DFT results

With r2SCAN+rVV10, we obtain for CO2 on the fully Si–Cl terminated Si(111) surface (associative (non-dissociative) adsorption at 0.87 nm⁻²) (remark: not checked against measurements) an E_ads (negative for stable adsorption) of -0.15 eV.